DFT results

| formula | space group | case | method | remark | result |
|---|---|---|---|---|---|
| Hf2Zr2SSe7 | #156 | Te dopant on a Se site (TeSe) (site 2 of 7), 1-in-28 replacement | TM | - | calculated widest gap near the Fermi level 0.451 eV; calculated gap between filled and empty levels 0.451 eV |
| PtNi2 | #12 | Co dopant on a Ni site (CoNi) (next to 8 Ni and 4 Pt), 1-in-24 replacement | r2SCAN | - | density of states within about 0.4 eV of the Fermi level 1.051 states/eV per atom; spin polarisation near the Fermi level -68.70 %; net spin moment of the cell 26.09 μB; largest spin moment on one atom 2.125 μB |
| Ba2La2NiTe2O12 | #148 | neutral O monovacancy (VO) (next to 1 Te), 38-atom simulation cell, with respect to the elemental phases | HSE06 | doubtful: it includes the strain energy of another functional's geometry | formation energy 2.52 eV |
| In3AsSb2 | Cmc21 | (010) surface, 9.3 Å film | OFR2 | doubtful: it includes the strain energy of another functional's geometry | surface energy 0.36 J/m2 |
| HfMoSi | #189 | - | PBEsol | - | density of states within about 0.2 eV of the Fermi level 1.016 states/eV per atom; shear modulus (Hill average) 95.79 GPa; Young's modulus (Hill average) 247.1 GPa; elastic constant C11 323.6 GPa; elastic constant C12 131.7 GPa; elastic constant C13 149.4 GPa |
| FeCo2Ga | #123 | neutral antisite Co on the Fe sublattice (CoFe), 32-atom simulation cell, with respect to the elemental phases | r2SCAN | - | formation energy 0.33 eV |
| (10-10)-oriented Sr2Cu3Al6 surface | #189 | 13.4 Å thick layer | rev-vdW-DF2 | doubtful: it includes the strain energy of another functional's geometry | surface energy 1.01 J/m2 |
| Nb4Mo3Ru7 | #10 | Ta dopant on a Mo site (TaMo) (8-fold site), 1-in-6 replacement | r2SCAN | - | substitution energy -1.28 eV |
| Hf7TiC6N2 | Cm | neutral C-on-N antisite (site 2 of 2), 32-atom cell, from the pure elements | rMS-RPBEl | doubtful: it includes the strain energy of another functional's geometry | formation energy 1.46 eV |
| NaBaAgSnSe4 | #82 | Ca dopant on a Na site (CaNa), 1-in-4 replacement | r2SCAN | - | substitution energy -0.29 eV |
| In6GaSb7 | #12 | Zn dopant on an In site (ZnIn) (site 1 of 3), 1-in-18 replacement | HSE06 | - | density of states within about 0.4 eV of the Fermi level 0.501 states/eV per atom |
| YSc2AlC | #123 | neutral antisite Y on the Al sublattice (YAl), 30 atoms/cell | BEEF-vdW | - | density of states within about 0.4 eV of the Fermi level 0.608 states/eV per atom |
| CsRbH2Br2Cl2 | #5 | - | vdW-DF-cx | - | mean electron effective mass 0.37 m_e |
| PbSnS2 | #166 | Cu dopant on a Sn site (CuSn), 1-in-8 replacement | PBEsol | - | substitution energy 1.13 eV |
| Y4ScS4 | I4/m | - | r2SCAN | - | lattice constant a 8.515 Å; lattice constant c 5.488 Å |
| IrPt4Ni5 | #123 | Pd dopant on a Pt site (PdPt) (site 2 of 2), with 12.5% palladium | PBEsol | - | lattice constant a 2.669 Å; lattice constant c 17.79 Å; mean distance from the doped site to its 12 nearest neighbours 2.628 Å; change in volume per atom -0.180 % |
| (11-20)-oriented Ti4C2GeSn surface | #187 | 7.8 Å thick layer | HSE06 | - | work function 3.59 eV |
| Mg3Pd3Ga2 | #63 | - | PET-OMAD-S (machine-learned potential) | - | volume 16.8 Å³/atom |
| RbKPb2I6 | #146 | neutral native K interstitial (K_i), 30 atoms/cell | rMS-RPBEl | - | calculated widest gap near the Fermi level 2.155 eV; calculated gap between filled and empty levels 0.000 eV |
| Ta4GaC3 | #194 | N dopant on a C site (NC) (site 1 of 2), with 16.7% nitrogen | HSEsol | - | density of states within about 0.4 eV of the Fermi level 0.257 states/eV per atom |
| (100)-oriented NbPt6Ni2 surface | #12 | 5.5 Å thick layer | r2SCAN | - | surface energy 1.87 J/m2 |
| Sr6As2PAt3 | #12 | - | PBEsol | - | volume 35.5 Å³/atom |
| (110)-oriented Ba4PtAg2 surface | #12 | 4.5 Å thick layer | r2SCAN | - | surface energy 0.54 J/m2 |
| (001)-oriented IrCo8 surface | #139 | 3.5 Å thick layer | PBEsol | doubtful | density of states within about 0.2 eV of the Fermi level 1.421 states/eV per atom; spin polarisation near the Fermi level -50.71 % |
| Zn4AuP7 | #1 | intermediate pair configuration | r2SCAN | - | lattice constant a 7.297 Å; lattice constant b 7.587 Å; lattice constant c 8.695 Å; shortest distance between the two Au atoms 2.908 Å |
| ScNiPt4 | #65 | - | PBEsol | doubtful: the cell and its end members may not have kept one structure | energy of mixing from ScNi5 and ScPt5 in the P6/mmm structure -78.12 meV/atom |
| (100)-oriented NbRhAu surface | #107 | 8.4 Å thick layer | PBEsol | - | surface energy 2.54 J/m2 |
| Cs4KCuBi2 | #166 | - | BEEF-vdW | - | formation energy -0.30 eV/atom |
| YRu2Ge2 | #139 | - | HSE06 | - | density of states within about 0.4 eV of the Fermi level 0.362 states/eV per atom |
| stannite Cu2CdSnS4 | - | Ge dopant on a S site (GeS), 1-in-16 replacement | r2SCAN | - | lattice constant a 5.572 Å; lattice constant c 11.02 Å; mean distance from the doped site to its 4 nearest neighbours 2.511 Å; change in volume per atom 0.913 % |
| Ba2OFAt | #12 | neutral Ba monovacancy (VBa) (5-fold site), 30-atom simulation cell, with respect to the elemental phases | PBEsol | - | formation energy 8.03 eV |
| Hf3VO8 | #12 | neutral H interstitial (H_i), 36-atom simulation cell, with respect to the elemental phases | PBEsol | - | formation energy -0.08 eV |